{"compound": "AuSbV2O7", "space_group": "No. 5", "system": "(001) plane strained biaxially by +1.5%", "method": "PET-MAD-S 1.6+D3(BJ) (machine-learned potential)", "volume [Å³/atom]": 14.5}
{"compound": "FeSeO4", "space_group": "Cmcm", "method": "PBE+U", "remark": "not the ground state", "DOS within ~0.4 eV of EF [states/eV per atom]": 0.163, "spin polarisation near the Fermi level [%]": 81.61, "maximum local spin moment [Bohr magnetons]": 3.753}